Simulation summary

H2O impurity (one molecule, intact or as two OH) in amorphous 1:4:1 In-Ga-Zn oxide, at a site beside a void where it rests at charge 0 as two hydroxyls, with O bonded to Ga at 1.84 Å, Zn at 2.09 Å, and O bonded to In at 2.21 Å, In at 2.26 Å, In at 2.44 Å, Fermi level at the conduction band minimum, against water vapour / DFT-HSE06 (remark: a learned potential made the glass; not checked against measurements, and a related check on crystals missed; without dispersion; one site in one model) / energy required to form the defect in charge state 0: -0.93 eV
Al(C2H5)Cp adsorbed on Al-terminated θ-CuAl2(001) / rev-vdW-DF2 (remark: this method missed its lab check; a bond is so stretched that an adsorbate may be little more than its pieces) / formation energy referenced to solid Al and gas-phase CH₄ and H₂: 6.32 eV
interstitial molecular O₂ in amorphous indium zinc oxide (In:Zn = 1:5), at a site beside a void where it rests at charge -1 as a superoxide ion, with O bonded to Zn at 2.11 Å, Zn at 2.12 Å, and O bonded to Zn at 2.22 Å, Fermi level at the conduction band minimum, against O2 gas / DFT-r2SCAN (remark: a learned potential made the glass; not checked against measurements, and a related check on crystals missed; without dispersion; one site in one model) / energy required to form the defect in charge state -1: 0.93 eV
Mo(111) with adsorbed NH₂NH / optB88-vdW//rev-vdW-DF2 (remark: the same calculation in rev-vdW-DF2 missed its lab check) / formation energy (reference species: NH₃(g), H₂(g)): -0.19 eV
Ti(HBr)(NH₂)Br on N/Ti-terminated TiN(100) / rev-vdW-DF2 (remark: this method missed its lab check; some starts fell apart, so it may be short-lived) / formation energy relative to Ti(s), HBr(g), NH₃(g) and H₂(g): -3.34 eV
Cu(111) with adsorbed CHCCHCHCHC / optB88-vdW//rev-vdW-DF2 (remark: the same calculation in rev-vdW-DF2 missed its lab check) / formation energy (reference species: CH₄(g), H₂(g)): 8.75 eV
cyclo[CH(Si)CHCHCHCH] adsorbate on the Si-terminated (112) facet of tetragonal WSi₂ / RPBE//rev-vdW-DF2 (remark: the same calculation in rev-vdW-DF2 missed its lab check; some starts fell apart, so it may be short-lived) / E_f [SiH₄(g)/CH₄(g)/H₂(g) reference]: 6.48 eV
Ru(0001) with adsorbed CCHCHCCCH₂CH₂CO / rev-vdW-DF2 (remark: this method missed its lab check) / E_f [CH₄(g)/H₂O(g)/H₂(g) reference]: 6.88 eV
Ir(cyclo[CH2CHCHCHCHCH])(MeCp) adsorbed on Ir(211) / r²SCAN+rVV10//rev-vdW-DF2 (remark: the same calculation in rev-vdW-DF2 missed its lab check; a pose with a barely broken bond is lower; some starts fell apart, so it may be short-lived) / formation energy referenced to solid Ir and gas-phase CH₄ and H₂: 9.10 eV
AlH2Cp adsorbed on Al/Co-terminated CoAl(110) / optB88-vdW//rev-vdW-DF2 (remark: the same calculation in rev-vdW-DF2 missed its lab check) / formation energy (against AlH2Cp(g)): -3.57 eV / formation energy referenced to solid Al and gas-phase CH₄ and H₂: 2.83 eV
SiBrCH3 adsorbed on Si-terminated tetragonal MoSi2(112) / rev-vdW-DF2 (remark: this method missed its lab check) / formation energy relative to CH₄(g), SiH₄(g), HBr(g) and H₂(g): -1.42 eV
Pt(111) with adsorbed Si(CH₃)₃ / r²SCAN+rVV10//rev-vdW-DF2 (remark: the same calculation in rev-vdW-DF2 missed its lab check) / E_f [CH₄(g)/SiH₄(g)/H₂(g) reference]: -1.12 eV
CH adsorbed on Si-terminated PtSi(011) (axes b < a < c) / r²SCAN+rVV10//rev-vdW-DF2 (remark: the same calculation in rev-vdW-DF2 missed its lab check; the surface itself rearranges) / formation energy (reference species: CH₄(g), H₂(g)): 2.08 eV
SiH3 adsorbed on Si-terminated NiSi2(111) precovered with 3.3 (EtCp) per nm², supercell area of 1.54 nm² / r²SCAN+rVV10//rev-vdW-DF2 (remark: the same calculation in rev-vdW-DF2 missed its lab check on clean surfaces; the layer has a lower arrangement that the search missed; the search may have missed a lower arrangement of the layer) / formation energy (reference species: SiH₄(g), H₂(g)): -0.31 eV
O-vacancy defect in an a-In-Ga-O film composition of In:Ga = 1:1 (atomic), averaged over 6 sites, each O site surrounded by 3 In + 1 Ga, Fermi level at the conduction band minimum, referenced to ½O₂ / DFT-HSE06 (remark: a learned potential made the glass; not checked against measurements) / energy required to form the defect in charge state +2: 3.15 eV
Cl_O in a-InGaZnO₄, mean over sites, Fermi level at the conduction band minimum, against ½Cl₂ and ½O₂ / DFT-r2SCAN (remark: a learned potential made the glass; not checked against measurements; some of its traps are shallow in r2SCAN, and may ionise in a larger cell) / energy required to form the defect in charge state -1: 3.23 eV